Computed values

Crystal; Space group; Theory; Cohesive energy by diffusion Monte Carlo [eV per atom]; lab value
BNO₄; P2₁, no. 4; diffusion Monte Carlo on cohesion (with LDA's fixed nodes); 4.67; -
C₉S; C2/m, no. 12; diffusion Monte Carlo on cohesion (with LDA's fixed nodes); 7.02; -
ordered Cs₀.₄K₀.₂Li₀.₄I; C2/m, no. 12; diffusion Monte Carlo on cohesion (with LDA's fixed nodes); 2.91; -
chalcopyrite-type LiPN₂; -; diffusion Monte Carlo on cohesion (with LDA's fixed nodes); 4.63; -
CsCN; R3m, no. 160; diffusion Monte Carlo on cohesion (with LDA's fixed nodes); 4.80; -
ClF5; Cmc21; diffusion Monte Carlo on cohesion (with LDA's fixed nodes); 1.31; -
gamma-LiBO₂; -; diffusion Monte Carlo on cohesion (with LDA's fixed nodes); 5.93; -
ZnScGaZrN₄; R3m, no. 160; diffusion Monte Carlo on cohesion (with LDA's fixed nodes); 5.40; -
alpha-MgSO₄; -; diffusion Monte Carlo on cohesion (with LDA's fixed nodes); 4.74; MgSO4 (phase not stated): cohesive energy = 2708.1 kJ/mol (298 K)
cristobalite-type BAsO₄; -; diffusion Monte Carlo on cohesion (with LDA's fixed nodes); 5.27; -
MgB₂O₄; P2₁/c, no. 14; diffusion Monte Carlo on cohesion (with LDA's fixed nodes); 6.30; -
K2ScIO6; Fm-3m; diffusion Monte Carlo on cohesion (with LDA's fixed nodes); 4.20; -
rock salt BaSe; Fm-3m, no. 225; diffusion Monte Carlo on cohesion (with LDA's fixed nodes); 4.64; cohesive energy = 800 kJ/mol (heats of formation)
SiNCl; Pca2₁, no. 29; diffusion Monte Carlo on cohesion (with LDA's fixed nodes); 5.00; -
Ca₂BN₂H; Pnma, no. 62; diffusion Monte Carlo on cohesion (with LDA's fixed nodes); 4.81; -
bridgmanite (MgSiO₃); -; diffusion Monte Carlo on cohesion (with LDA's fixed nodes); 5.84; -